When a neutral N vacancy (site 4 of 6) in ScGa4AlN6 in P3m1 (36-atom cell) is calculated with evGW0@r2SCAN, the calculated widest gap near the Fermi level is 1.510 eV and the calculated gap between filled and empty levels is 1.337 eV.